Computed values

AsBr3Hg3 (space group Pnma); HSE06; theoretical least direct gap 1.69 eV
Ag2MgS4Si (space group I-42m); HSE06; theoretical least direct gap 2.76 eV; theoretical band gap with spin-orbit coupling 2.67 eV
(100) Cu8Rh surface (space group I4/mmm); PBEsol; surface energy 1.94 J/m²
FeB-type CuLa, temperature: 1100, phases: melt; r²SCAN; density of the melt at 1100 K, by ab initio dynamics 6.41 g/cm³; mean diffusion coefficient of the melt's atoms at 1100 K, by ab initio dynamics 1.2 10⁻⁵ cm²/s; density of states at the Fermi level of the melt at 1100 K, by ab initio dynamics 0.93 per eV and atom
KNaO4S (space group P3m1); r²SCAN; magnetic moment 0.00 μB per atom
ordered FeGa0.2Al0.8 (space group P4/mmm); r²SCAN; shear modulus 80 GPa; Young's modulus 203 GPa
CsHO7S2 (space group P-1); HSE06; theoretical least direct gap 7.61 eV
Mg2TeSe (space group P-4m2); r²SCAN; bulk modulus 43 GPa